compound; system; theory; remark; result
layered hexagonal (held flat) AlN with Mg on 25% of the cation sites and Hf on 25% of the cation sites, with the dopants filling adjacent basal planes in turn; fully relaxed Al24Mg12Hf12N48 supercell; LDA; the same calculation in HSE06 missed its lab check; calculated E_gap (counting any defect levels) 1.92 eV
Y-doped polar orthorhombic HfO2 (Pca2₁) with Y on 6.25% of cation sites and charge-compensating vacancies on 1.56% of O sites; Hf30Y2O63 SQS (one configuration), (001) film strained biaxially by -2%, collective polarization reversal, anions crossing the cation planes, Pbcm-mediated; HSE06 on r2SCAN+rVV10 geometries; -; calculated E_gap (at the transition state) 4.59 eV
polar Pca2₁ ZrO2 with cation-site Al and anion-site Cl fractions of 6.25% and 3.12% respectively; 0 GPa, Zr30Al2O62Cl2 quasirandom supercell, single configuration; HSE06; not checked against measurements; calculated E_gap (counting any defect levels) 5.47 eV
Al0.67Sc0.33N in the NaCl (B1) structure containing 8.33% calcium and 8.33% hafnium on the metal sites; 0 GPa, Al24Sc16Hf4Ca4N48 quasirandom supercell, single configuration; r2SCAN; the same calculation in HSE06 missed its lab check; calculated E_gap (counting any defect levels) 0.79 eV
wurtzite Al0.67Sc0.33N with 8.33% of the anions replaced by As; 0 GPa, Al32Sc16N44As4 quasirandom supercell, single configuration; PBEsol; the same calculation in HSE06 missed its lab check; calculated E_gap (counting any defect levels) 1.72 eV
antipolar orthorhombic Pbca HfO2 with a gadolinium cation fraction of 12.5% and a compensating oxygen-vacancy concentration of 3.12% of O sites; Hf28Gd4O62 SQS supercell, one configuration, matched to the polar phase's (111) plane at +2% biaxial strain, own lowest-energy orientation; r2SCAN; "not checked against measurements; 4f levels left out"; calculated E_gap (counting any defect levels) 4.62 eV
Sr-doped polar orthorhombic HfO2 (Pca2₁) with Sr on 6.25% of cation sites and charge-compensating vacancies on 3.12% of O sites; (001) layer, -2% biaxial strain, one quasi-random Hf30Sr2O62 structure, lowest polarization-inversion path found with no constraint on the path, 32 formula units; HSE06 on r2SCAN+rVV10 geometries; -; calculated E_gap (at the transition state) 5.26 eV
Lu-doped layered hexagonal GaN (33.3% of cation sites, layers held flat); on a wurtzite-phase (0001) template at -3% epitaxial strain, single quasirandom Ga32Lu16N48 supercell; HSE06 on r2SCAN+rVV10 geometries; this method missed its lab check; calculated E_gap (counting any defect levels) 2.28 eV
antipolar orthorhombic (Pbca) ZrO2 with Mg on 6.25% of the cation sites and Mo on 6.25% of the cation sites; stress-free, one quasi-random Zr28Mg2Mo2O64 cell; PBEsol; not checked against measurements; calculated E_gap (counting any defect levels) 2.01 eV
cobalt-doped wurtzite ZnO (16.7% of cation sites); 0 GPa, Zn40Co8O48 quasirandom supercell, single configuration; r2SCAN; "the same calculation in HSE06 missed its lab check; a structure has almost no gap, so the k-mesh may be too coarse"; calculated E_gap (counting any defect levels) 0.07 eV
Mg-Ge codoped zincblende AlN with 25% and 25% of the cations replaced, respectively; 0 GPa, Al24Mg12Ge12N48 quasirandom supercell, single configuration; HSE06 on r2SCAN+rVV10 geometries; this method missed its lab check; calculated E_gap (counting any defect levels) 3.12 eV
Ruddlesden-Popper Ca4Hf3O10; (001) film at 0% biaxial strain, space group P21/c; DD-PBE0 on r2SCAN+rVV10 geometries; "not checked against measurements; the Ruddlesden-Popper cell can't hold tilts that may lower it"; calculated E_gap 6.80 eV
cerium-doped rocksalt ZnO, dopant site fraction 4.17%, compensating cation-vacancy site fraction 4.17%; 0 GPa, Zn44Ce2O48 quasirandom supercell, single configuration; HSE06 on r2SCAN+rVV10 geometries; this method missed its lab check; calculated E_gap (counting any defect levels) 2.90 eV
Ca-Si codoped zincblende Al0.67Sc0.33N with 8.33% and 8.33% of the cations replaced, respectively; 0 GPa, Al24Sc16Si4Ca4N48 quasirandom supercell, single configuration; HSE06 on r2SCAN+rVV10 geometries; this method missed its lab check; calculated E_gap (counting any defect levels) 3.26 eV
Ba-doped polar orthorhombic Hf0.5Zr0.5O2 (Pca2₁) with Ba on 3.12% of cation sites and charge-compensating vacancies on 1.56% of O sites; (001) layer, +1% biaxial strain, one quasi-random Zr16Hf15BaO63 structure, lowest polarization-inversion path found with no constraint on the path, 32 formula units; HSE06 on r2SCAN+rVV10 geometries; -; calculated E_gap (at the transition state) 5.57 eV
In2O3 analogue of monolayer α-In2Se3; relaxed from a polar start, tetrahedral metal below and octahedral metal above; PBEsol; "not checked against measurements; another form is lower than the polar one"; calculated E_gap 0.36 eV